HSE06 gives trigonal RbAlMo2O8 (P-3m1, trigonal) a computed min. direct gap of 5.60 eV, a density of 3.47 g/cm3 and a ΔE vs. competing phases of -25 meV atom⁻¹.

HSE06 predicts that trigonal Hg3SiS2F6 (P-3m1, trigonal) has a computed min. direct gap of 4.80 eV.

HSE06 gives Ra2AsBr (R-3m) a computed min. direct gap of 1.84 eV.

r2SCAN predicts that rhombohedral TiS2 (R3m, rhombohedral) (without spin polarization) has a computed min. direct gap of 1.01 eV.